Simulation summary

Calculations on cubic TiSrO₃ (Pm3̄m) with an optimally tuned hybrid (PBE-based, with a spin-orbit correction) yield a calculated band gap indirectness (E_dir − E_g) from the optimally tuned hybrid of 0.34 eV.
In the lab, MnYO3 (hexagonal, P63cm) shows a density of 5.14 g/cm³ (single crystal). With r²SCAN+U, we obtain for paraelectric hexagonal MnYO₃ a mass density of 5.10 g/cm³ and an energy relative to competing phases of 22 meV/atom.